Computed values

The reaction Ru(tmm)(CO)3 → Ru(tmm)(CO)2* + CO (Ru(tmm)(CO)3 = tricarbonyl(trimethylenemethane)ruthenium) at a full inhibitor layer of butyltrihydroxysilane (bound by Si(nBu)(OH)3 + H* → SiC4H11O2* + H2O; 2.8 per nm²), less one molecule per cell, on amorphous SiO2 with 4.1 OH/nm² (surface cell area 1.45 nm², p = 10 Pa) was studied in transition-state theory on optB88-vdW//r2SCAN+rVV10 (remark: not checked against measurements; one patch of a glass that a learned potential made; the slab has a lower form; with estimated vibrations), where its log10(r_net / s⁻¹) per site at 150 °C, competing reactions neglected equals -11.8, its log10(r_net / s⁻¹) per site at 250 °C, competing reactions neglected equals -9.8 and its log10(r_net / s⁻¹) per site at 350 °C, competing reactions neglected equals -8.5.